{"compound": "orthorhombic Rb₂AuAs", "space_group": "Cmcm", "method": "r2SCAN+rVV10", "crystallographic density D_x [g/cc]": 5.78, "formation energy ΔE_cp relative to the most competing phases [meV per atom]": -52, "cohesive energy [eV per atom]": 2.72}
{"compound": "trigonal K₃AlSb₂O₆", "space_group": "P3̄m1", "method": "DFT-r2SCAN", "crystallographic density D_x [g/cc]": 4.15, "cohesive energy [eV per atom]": 4.28}
{"compound": "PbLa2SbTe2", "space_group": "P-4m2", "method": "DFT-r2SCAN", "crystallographic density D_x [g/cc]": 7.41, "cohesive energy [eV per atom]": 4.33, "electronic density of states at the Fermi level N(E_F) [per eV per atom]": 0.507}
{"compound": "Re3AlSi3B2", "space_group": "Amm2", "method": "DFT-r2SCAN", "crystallographic density D_x [g/cc]": 10.97, "formation energy ΔE_cp relative to the most competing phases [meV per atom]": 376, "cohesive energy [eV per atom]": 5.92, "electronic density of states at the Fermi level N(E_F) [per eV per atom]": 0.38}